Task: estimate the r2SCAN meta-GGA result for SnCdTe$_{2}$ (P4/mmm, no. 123).
Answer: DOS near E$_{F}$ (about ±0.2 eV) 0.187 states/eV per atom and mean Fermi velocity ⟨v$_{F}$⟩ 7.077 10⁵ m/s

Q: What does optB88-vdW give for TiNbN$_{2}$ (P-6m2, no. 187)?
A: The DOS near E$_{F}$ (about ±0.2 eV) is 0.657 states/eV per atom and the mean Fermi velocity ⟨v$_{F}$⟩ is 2.260 10⁵ m/s.

Q: What does DFT (PBEsol) give for Sn3SSe2 (P-3m1) (on the lattice of Pb3SSe2)?
A: The DOS near E$_{F}$ (about ±0.2 eV) is 0.415 states/eV per atom.

Task: estimate the DFT-LDA result for TiCl$_{2}$ (P-3m1, no. 164) (at 1.5 GPa).
Answer: DOS near E$_{F}$ (about ±0.2 eV) 0.642 states/eV per atom

Q: What does RPBE give for NiCuSn8 (C222)?
A: The DOS near E$_{F}$ (about ±0.2 eV) is 0.385 states/eV per atom.

Task: estimate the DFT-LDA result for simple cubic Bi.
Answer: DOS near E$_{F}$ (about ±0.2 eV) 0.550 states/eV per atom

Task: estimate the DFT (PBEsol) result for HfZr2TiSi4 (Pmm2) (at 3 GPa).
Answer: DOS near E$_{F}$ (about ±0.2 eV) 0.413 states/eV per atom

Q: What does r2SCAN meta-GGA give for NbO$_{2}$ (I4$_{1}$/amd, no. 141) (-1% biaxial strain in the (001) plane)?
A: The DOS near E$_{F}$ (about ±0.2 eV) is 0.224 states/eV per atom, the strain energy is 5.523 meV/atom and the avg. in-plane stress (+ = tension) is -7.766 GPa.

Q: What does DFT (PBEsol) give for MnFe2Si (Fm-3m) (+2% uniaxial strain along [111])?
A: The DOS near E$_{F}$ (about ±0.2 eV) is 1.000 states/eV per atom, the mean Fermi velocity ⟨v$_{F}$⟩ is 1.326 10⁵ m/s, the spin polarization P close to the Fermi level is 97.91 %, the largest atomic spin magnetic moment is 2.419 μ_B, the strain energy is 5.569 meV/atom and the axial stress under uniaxial loading (tensile positive) is 8.244 GPa.

Q: What does DFT (PBE) give for InGaPSb (P3m1) (+2% biaxial strain in the (0001) plane)?
A: The DOS near E$_{F}$ (about ±0.2 eV) is 0.148 states/eV per atom, the strain energy is 6.583 meV/atom, the avg. in-plane stress (+ = tension) is 1.775 GPa and the mean Fermi velocity ⟨v$_{F}$⟩ is 3.075 10⁵ m/s.

Q: What does DFT (PBE) give for a 2D slab of RuPd$_{4}$AlI$_{2}$?
A: The DOS near E$_{F}$ (about ±0.2 eV) is 0.880 states/eV per atom.

Q: What does DFT-LDA give for TiReSi (P-62m) (+1% uniaxial strain along [0001])?
A: The DOS near E$_{F}$ (about ±0.2 eV) is 0.257 states/eV per atom.

Q: What does r2SCAN+D4 give for RbC8 (P6/mmm) (-2% biaxial strain in the (0001) plane)?
A: The DOS near E$_{F}$ (about ±0.2 eV) is 0.219 states/eV per atom.

Q: What does r2SCAN meta-GGA give for ordered Sn$_{0.25}$Si$_{0.75}$ (R-3m, no. 166) (on the lattice of GeSi3)?
A: The DOS near E$_{F}$ (about ±0.2 eV) is 0.398 states/eV per atom and the mean Fermi velocity ⟨v$_{F}$⟩ is 9.813 10⁵ m/s.

Q: What does DFT (PBE) give for Hf$_{3}$ZrCN$_{3}$ (Pmm2, no. 25)?
A: The DOS near E$_{F}$ (about ±0.2 eV) is 0.290 states/eV per atom.

Q: What does DFT (PBE) give for VWCN (Pmm2)?
A: The DOS near E$_{F}$ (about ±0.2 eV) is 0.132 states/eV per atom.

Task: estimate the DFT (PBE) result for Mn6SnBi (P-6m2) (-2% biaxial strain in the (11-20) plane).
Answer: DOS near E$_{F}$ (about ±0.2 eV) 0.805 states/eV per atom, spin polarization P close to the Fermi level 7.53 %, largest atomic spin magnetic moment 1.746 μ_B, strain energy 9.178 meV/atom and avg. in-plane stress (+ = tension) -5.464 GPa

Q: What does r2SCAN meta-GGA give for Hf$_{2}$Nb$_{2}$CN$_{3}$ (Pm, no. 6) (+0.75% biaxial strain in the (001) plane)?
A: The DOS near E$_{F}$ (about ±0.2 eV) is 0.255 states/eV per atom, the strain energy is 2.085 meV/atom and the avg. in-plane stress (+ = tension) is 4.079 GPa.

Q: What does r2SCAN meta-GGA give for Nb$_{5}$Te$_{4}$ (I4/m, no. 87)?
A: The DOS near E$_{F}$ (about ±0.2 eV) is 0.582 states/eV per atom.

Q: What does RPBE give for HfNi$_{2}$Si$_{2}$ (I4/mmm, no. 139) (-2% uniaxial strain along [001])?
A: The DOS near E$_{F}$ (about ±0.2 eV) is 0.506 states/eV per atom, the strain energy is 2.535 meV/atom and the axial stress under uniaxial loading (tensile positive) is -3.348 GPa.

Task: estimate the WC result for ZrNbSi$_{2}$ (Pmmm, no. 47) (at 2.5 GPa).
Answer: DOS near E$_{F}$ (about ±0.2 eV) 0.564 states/eV per atom

Task: estimate the DFT-LDA result for TiRuSi2 (P4/mmm).
Answer: DOS near E$_{F}$ (about ±0.2 eV) 0.580 states/eV per atom and mean Fermi velocity ⟨v$_{F}$⟩ 4.618 10⁵ m/s

Task: estimate the r2SCAN meta-GGA result for LiIn (R-3m, no. 166).
Answer: DOS near E$_{F}$ (about ±0.2 eV) 0.448 states/eV per atom and structural energy difference relative to the Fd-3m form 145.5 meV/atom

Task: estimate the rev-vdW-DF2 result for SrAg$_{2}$ZrSn$_{2}$ (R3m, no. 160) (+1.6% biaxial strain in the (0001) plane).
Answer: DOS near E$_{F}$ (about ±0.2 eV) 0.210 states/eV per atom, strain energy 4.621 meV/atom and avg. in-plane stress (+ = tension) 1.757 GPa

Task: estimate the DFT (PBEsol) result for NbTaC2 (P4/mmm).
Answer: DOS near E$_{F}$ (about ±0.2 eV) 0.330 states/eV per atom, mean Fermi velocity ⟨v$_{F}$⟩ 8.658 10⁵ m/s, G$_{VRH}$ 209.2 GPa, modulus of elasticity (Hill average) 519.0 GPa, elastic stiffness constant C$_{11}$ 593.7 GPa and elastic stiffness constant C$_{12}$ 253.0 GPa

Task: estimate the r2SCAN meta-GGA result for PtNi$_{3}$GeSi$_{3}$ (Pm, no. 6) (+2% uniaxial strain along [100]).
Answer: DOS near E$_{F}$ (about ±0.2 eV) 0.285 states/eV per atom, strain energy 3.041 meV/atom and axial stress under uniaxial loading (tensile positive) 3.731 GPa

Q: What does optB88-vdW give for WN (P6$_{3}$mc, no. 186) (+4.5% biaxial strain in the (0001) plane)?
A: The DOS near E$_{F}$ (about ±0.2 eV) is 0.766 states/eV per atom and the mean Fermi velocity ⟨v$_{F}$⟩ is 3.437 10⁵ m/s.

Task: estimate the DFT (PBEsol) result for AuAg$_{2}$Sn$_{3}$ (Fmm2, no. 42) (-2% uniaxial strain along [100]).
Answer: DOS near E$_{F}$ (about ±0.2 eV) 0.344 states/eV per atom, strain energy 2.625 meV/atom and axial stress under uniaxial loading (tensile positive) -1.954 GPa

Task: estimate the DFT (PBEsol) result for Ag$_{3}$Al$_{5}$ (Amm2, no. 38) (+2.25% uniaxial strain along [001], other dimensions held).
Answer: DOS near E$_{F}$ (about ±0.2 eV) 0.348 states/eV per atom and axial stress under uniaxial loading (tensile positive) 2.669 GPa

Task: estimate the DFT (PBE) result for rutile WO$_{2}$.
Answer: DOS near E$_{F}$ (about ±0.2 eV) 0.265 states/eV per atom

Q: What does DFT (PBEsol) give for Fe$_{3}$Li$_{3}$Se$_{4}$ (Cm, no. 8) (on the lattice of Fe3Cu3Se4)?
A: The DOS near E$_{F}$ (about ±0.2 eV) is 0.829 states/eV per atom, the spin polarization P close to the Fermi level is -39.11 % and the largest atomic spin magnetic moment is 2.404 μ_B.

Q: What does DFT (PBEsol) give for ordered Hf$_{0.25}$Ti$_{0.75}$N (Cmmm, no. 65)?
A: The DOS near E$_{F}$ (about ±0.2 eV) is 0.421 states/eV per atom.